DFT results

Q³ α-cristobalite SiO<sub>2</sub>(101) surface (4.9 SiOH nm⁻²), gain peak (mostly the O-H stretch of hydrogen-bonded OH bonded to Si; the higher in wavenumber of 2 such) in the infrared difference spectrum (after less before, reacting groups only, field normal to the surface, 20 cm-1 line width) of the step Hf-O-H* + GaMe3 → Hf-O-GaMe2* + CH4 (earlier: HfCl4 binds at O-H and loses Cl as HCl, then H2O replaces the grafted group's Cl with OH, releasing HCl (three times)), 1.6 nm² cell / r2SCAN+rVV10 (remark: such values missed their lab check in r2SCAN+rVV10; the product may have lower forms) / band position (harmonic approximation) 3440 cm⁻¹